Computed values

Crystal & Symmetry & Functional & Remark & net spin moment [μ_B/atom] \\
\hline
orthorhombic MnCs$_2$O$_4$ & Cmc2$_1$ & r2SCAN+U & the magnetic order is undecided & 0.1 \\
monoclinic RuMnK$_2$O$_4$ & P2/m & r2SCAN+U & the magnetic order is undecided & 0.0 \\
rhombohedral TlRb$_2$Sb$_3$ & R3m & r2SCAN+rVV10 & - & 0.0 \\
Li2FeSiO4 & Pc & r2SCAN+U & - & 0.0 \\
trigonal In$_2$Pd$_6$B & P$\bar{3}$m1 & r²SCAN & - & 0.0 \\
tetragonal PtCs$_2$H$_4$ & P4$_2$/mnm & r²SCAN & - & 0.0 \\
cubic TaAgF$_6$ & Fm$\bar{3}$m & r²SCAN & - & 0.0 \\
tetragonal AuLaOS & P4/nmm & r2SCANh & - & 0.0 \\
MnGa2Se4 & I-42m & r²SCAN & - & 0.0 \\
monoclinic HgLuSe$_2$Cl & C2/m & PBE & - & 0.0 \\
BaNiAs2 & Pmma & r²SCAN & - & 0.0 \\
LaTaO4 & Pmma & HSE06 & - & 0.0 \\
orthorhombic Tm$_2$TeS$_2$ & Immm & r²SCAN & 4f moments left out & 0.0 \\
rhombohedral ZnMg$_2$N$_2$ & R$\bar{3}$m & HSE06 & - & 0.0 \\
rhombohedral Rb$_3$CO$_3$F & R$\bar{3}$c & r2SCAN+rVV10 & - & 0.0 \\
Rb2AuRhCl6 & Fm-3m & r2SCAN+rVV10 & - & 0.0 \\
CeRh6Sb & Fm-3m & PBE & - & 0.0 \\
orthorhombic ZnPtGd & Pnma & PBE & - & 0.0 \\
tetragonal USbS & I4/mmm & PBE & - & 0.0 \\
cubic RhBiS & P2$_1$3 & PBE & - & 0.0 \\
orthorhombic BiAuK$_2$ & Cmcm & r²SCAN & - & 0.0 \\
LiPt3 & P63/mmc & r²SCAN & - & 0.0 \\
LaMoO4 & P-1 & r²SCAN & - & 0.0 \\
rhombohedral EuNaSe$_2$ & R$\bar{3}$m & r²SCAN & the magnetic order is undecided & 1.5 \\
LuMn₂P₂ (lutetium manganese phosphide) & I4/mmm, No. 139 & r²SCAN & - & 0.9 \\
orthorhombic WLaN$_3$ & Pna2$_1$ & r2SCANh & - & 0.0 \\
AgFeCl3 & R3c & r²SCAN & - & 0.0 \\
orthorhombic CoGdGe & Pnma & r²SCAN & - & 0.0 \\
cubic AlLiF$_4$ & F$\bar{4}$3m & HSE06 & - & 0.0 \\
antiperovskite AgMn$_3$N & - & PBE & - & 0.0 \\
orthorhombic MnCu$_2$O$_4$ & Pmmn & r²SCAN & - & 0.0 \\
rhombohedral PaBa$_2$TlO$_6$ & R$\bar{3}$ & r²SCAN & - & 0.0 \\